At the r²SCAN level, a defect pair of boron at the carbon position and oxygen at an interstitial site (B(C)–Oᵢ) in 4H-SiC (4H polytype, charge -1, Cs symmetry, atom: the defect's O, with 1 B and 2 Si as neighbours) shows an Einstein wavenumber ν̃_E in the stiffest direction with the remaining atoms held fixed of 1068 1/cm, an Einstein-oscillator wavenumber ν̃_E for one atom vibrating along its second-stiffest axis in an otherwise rigid lattice of 529 1/cm and an Einstein-oscillator wavenumber ν̃_E for one atom vibrating along its axis of smallest force constant in an otherwise rigid lattice of 210 1/cm.
According to r²SCAN, C on O's site next to interstitial H in alpha-quartz SiO2 (space group P3221) (charge 0, C1 symmetry, atom: the defect's C, with 1 H and 2 Si as neighbours) has an Einstein wavenumber ν̃_E in the stiffest direction with the remaining atoms held fixed of 1018 1/cm, an Einstein-oscillator wavenumber ν̃_E for one atom vibrating along its second-stiffest axis in an otherwise rigid lattice of 974 1/cm and an Einstein-oscillator wavenumber ν̃_E for one atom vibrating along its axis of smallest force constant in an otherwise rigid lattice of 408 1/cm.
According to PBEsol at r2SCAN's lattice, a defect pair of a bismuth substitutional and a silicon interstitial (Bi(Si)–Siᵢ) in diamond cubic Si (space group Fd-3m, #227) (charge -1, Cs symmetry, atom: the defect's Si, with 4 Si and 1 Bi as neighbours) (remark: further local modes may be missing) has an Einstein frequency along the stiffest axis (all other atoms fixed, 64-site supercell, single k-point) of 360 1/cm.
According to r²SCAN, magnesium at the hafnium position (Mg(Hf)) in monoclinic HfO₂ (charge -2, C1 symmetry, atom: the defect's Mg, with 7 O as neighbours) has an Einstein wavenumber ν̃_E in the stiffest direction with the remaining atoms held fixed of 322 1/cm, an Einstein-oscillator wavenumber ν̃_E for one atom vibrating along its second-stiffest axis in an otherwise rigid lattice of 289 1/cm and an Einstein-oscillator wavenumber ν̃_E for one atom vibrating along its axis of smallest force constant in an otherwise rigid lattice of 267 1/cm.
At the r²SCAN level, a defect pair of germanium at the silicon position and oxygen at the nitrogen position (Ge(Si)–O(N)) in β-Si₃N₄ (charge -1, Cs symmetry, atom: the defect's O, with 2 Si as neighbours) shows an Einstein wavenumber ν̃_E in the stiffest direction with the remaining atoms held fixed of 894 1/cm, an Einstein-oscillator wavenumber ν̃_E for one atom vibrating along its second-stiffest axis in an otherwise rigid lattice of 523 1/cm and an Einstein-oscillator wavenumber ν̃_E for one atom vibrating along its axis of smallest force constant in an otherwise rigid lattice of 355 1/cm.
According to PBEsol at r2SCAN's lattice, nitrogen at the oxygen position (N(O)) in alpha-Al₂O₃ (charge +2, C1 symmetry, atom: the defect's N, with 1 O and 3 Al as neighbours) has an Einstein wavenumber ν̃_E in the stiffest direction with the remaining atoms held fixed of 696 1/cm.